The point defect N<sub>O</sub> in hafnon (HfSiO<sub>4</sub>) was studied in r2SCAN with HSE06 band edges (remark: the host's gap may be too narrow; this method missed its lab check), where its transition level ε(0/-) measured from the VBM equals 2.62 eV and its transition level ε(0/-) measured down from the CBM equals 4.63 eV.
a bilayer of MoSiGeN4 (N-Ge-N-Mo-N-Si-N from the bottom) on MoSiGeN4 (N-Si-N-Mo-N-Ge-N from the bottom) in AbBcBbA BcCaCcB stacking (sites labeled bottom to top, uppercase for anions and lowercase for cations) was studied in rev-vdW-DF2 (remark: not checked against measurements), where its distance from the top atomic plane of the lower layer to the bottom atomic plane of the upper layer equals 2.890 Å, its ΔV (top vacuum − bottom vacuum) equals 80.4 mV, its interlayer shear phonon frequency with the layers treated as rigid equals 16.3 cm⁻¹, its LB mode frequency (rigid-layer approximation) equals 29.1 cm⁻¹ and its V<sub>top</sub> − V<sub>bottom</sub> (mean electrostatic potential at each layer's atoms) equals 79.6 mV.
Within BEEF-vdW on rev-vdW-DF2 geometries, an ordered monolayer of the thiol C6H6S (R-SH → RS* + ½ H2, R = phenyl) on pristine (111) facet of Ni (packing density 3.21 molecules/nm², 1 per supercell) (remark: not checked against measurements; uncertain by about 0.2 μB; a ring has leant over, and binds through its carbons) is found to have a Δμ<sub>spin</sub> of the ferromagnetic slab (coated − uncoated) of -1.1 μB per molecule.
Within all-electron r2SCAN ΔSCF on r2SCAN+rVV10 geometries, an O atom (bonded to C) of gaseous carbonyl fluoride (COF2) (molecule in isolation) is found to have an oxygen 1s core-electron binding energy shift (ΔCEBE) from O bonded to 2 H in gaseous H<sub>2</sub>O of 0.62 eV.
Within a mean-field microkinetic model on r2SCAN+rVV10//rev-vdW-DF2 (worse than guessing on published processes), thermal ALD of platinum films on the Pt(111) substrate by sequential exposures to [Pt(acac)2] and H<sub>2</sub>O<sub>2</sub> (doses: 10 Pa for 2 s then 100 Pa for 10 s, with 5 s purges, acac: acetylacetonate) (remark: this model missed its lab check; the model has no sink for the precursor's carbon, so any that stays limits growth; no sign that the precursor is stable; saturation is unsure, as dense layers rebuild the surface) is found to have a top of the ALD temperature window over a 50 to 400 °C sweep of 400 °C.
Be on Ga's site next to Zn on Ga's site in wurtzite GaN in P63mc (net spin 1 μB at charge -1 and 0 μB at charge -2) was studied in DD-r2SCAN (remark: the pair isn't bound at some charges; such values missed their lab check), where its vertical emission energy for recombination of a conduction band electron with the defect in charge state -1 equals 1.52 eV, its vertical photoionisation energy for electron release from charge state -2 equals 2.89 eV, its vertical photoluminescence energy for hole capture at charge -2 equals 0.80 eV and its optical ionization energy (vertical) for hole detrapping from charge -1 equals 2.17 eV.
GaAlAs2 (P-4m2) with Be on 3.12% of the Al sites (3.4×10²⁰ cm⁻³) (ordered alloy, periodic array of neutral dopants, at the undoped r2SCAN lattice, no spin-orbit coupling) was studied in DFT-r2SCAN (remark: not checked against measurements), where its ε<sub>v</sub> − ε<sub>F</sub> for the undoped host with a jellium background at matched hole concentration equals 0.121 eV.
Within DFT-HSE06, the point defect Nb<sub>Si</sub> in zinc-blende SiGe in F-43m, No. 216 (an ordered alloy, charge -1, spin 1, about Td symmetry, nucleus: Ge with 3 Si at 2.38 Å and 1 Nb at 2.53 Å, 2.53 Å from the atom with the most spin, mean of 4 alike) is found to have a spin density integrated over the atom's Voronoi cell of 0.029 electrons, an integrated s spin density inside the atomic PAW sphere of -0.009 electrons, a p-orbital spin population in the atom's PAW sphere of -0.025 electrons and a d contribution to the site's PAW-sphere spin magnetisation of 0.014 electrons.